compound	symmetry	theory	closest Si–Si contact distance [Å]	shortest Ti–Si bond length [Å]	shortest Nb–Si bond length [Å]
Nb3Ti3Si4	#38	r²SCAN	2.38	2.55	2.57